clean W(110), reaction HfCp(NMe2)3 → C11H22HfN3* + H* (by C-H scission; HfCp(NMe2)3 = (cyclopentadienyl)tris(dimethylamido)hafnium) at a full inhibitor layer of pyrrole (bound by pyrrole → C4H4N* + ½ H2; 4.7 per nm²), less one molecule per cell,, A = 1.48 nm² per cell; optB88-vdW//r2SCAN+rVV10 (remark: not checked against measurements; a product has no bond to the surface, and might desorb); reaction energy before product desorption, relative to the separated reactants: -0.52 eV
C2H2* → 2 CH* on Si-precovered Rh(111) (15.9 Si/nm²), in-plane cell area 1.01 nm²; RPBE//rev-vdW-DF2 (remark: not checked against measurements); reaction energy with each species adsorbed separately: -0.49 eV
surface reaction CHCHCHCHC_ads → CCHCHCHC_ads + H_ads on single-crystal Ru(10-15); optB88-vdW//rev-vdW-DF2 (remark: not checked against measurements); reaction energy with each species adsorbed separately: -0.76 eV
amorphous Al2O3 surface with an OH density of 7.2 nm⁻², reaction MoOF4 → MoOF3* + F* at a full inhibitor layer of (dimethylamino)trimethylsilane (bound by SiMe3(NMe2) + H* → SiC3H9* + C2H7N; 2.7 per nm²), A = 1.11 nm² per cell; optB88-vdW//r2SCAN+rVV10 (remark: not checked against measurements; one patch of a glass that a learned potential made; the slab has a lower form); reaction energy before product desorption, relative to the separated reactants: -0.24 eV